Computed values

| Formula | Symmetry | Case | Theory | Result | experiment |
|---|---|---|---|---|---|
| Ca4Be5B2N8 | Cmm2 | - | DFT-PBE | V/N 10.9 Å³ per atom | - |
| LaPd2In | R-3m | no spin | DFT-r2SCAN | ΔE_f -0.83 eV atom⁻¹ | - |
| PaTaO5 | Pma2 | - | DFT-PBEsol | calculated minimum direct energy gap 2.48 eV | - |
| Fe2CoB | I-4 | - | DFT-r2SCAN | net spin moment 1.59 μB per atom | - |
| Fe(OH)3 | R3c | - | r2SCAN+U+rVV10 | crystallographic density D_x 3.28 g/cm^3; ΔE vs. competing phases 28 meV atom⁻¹ | Fe(OH)3 (monoclinic, P21/c): density 3120 kg/m³, or 3.12 g/cm³ |
| K4Sb2Br3Cl9 | P-1 | - | HSEsol | calculated minimum direct energy gap 0.86 eV; calculated band gap including spin-orbit coupling 0.70 eV; crystallographic density D_x 2.89 g/cm^3; ΔE vs. competing phases 16 meV atom⁻¹ | - |
| Sc3Mg2ZrSi4 | Amm2 | - | DFT-r2SCAN | calculated band-gap energy 0.00 eV | - |
| cubic MoO3 | - | no spin | r2SCAN+rVV10 | crystallographic density D_x 4.41 g/cm^3; atomisation energy per atom 5.61 eV atom⁻¹ | MoO3 (orthorhombic, Pnma): density 4.692 g/cm³; MoO3 (rhombic, Pnma): cohesive energy 5.5367 eV per atom (0 K) |